Computed values

[hybrid DFT (HSE06)] orthorhombic gallium(III) selenide: calculated minimum direct band gap = 1.72 eV; vs lab value: Ga2Se3 (α, sphalerite, F-43m): smallest direct gap 2.1 eV
[HSEsol] NaAgGeS3 (Cc): calculated minimum direct band gap = 2.59 eV, density = 3.57 g/cm3
[DFT (r2SCAN)] Rb4BaS3 (Imm2), treated as non-magnetic: calculated minimum direct band gap = 2.53 eV
[r2SCAN0] CaCO3 (calcium carbonate) (C2): calculated minimum direct band gap = 8.20 eV, density = 2.69 g/cm3, formation energy ΔEcp relative to the most competing phases = 5 meV atom⁻¹; vs lab value: CaCO3 (calcite, R-3c): density 2.71 g/cm³ (at STP)